Simulation summary

DFT-HSE06 run on barium copper oxide BaCu₃O₄ (Cmmm, #65) (remark: doubtful) finished: calculated band gap = 2.63 eV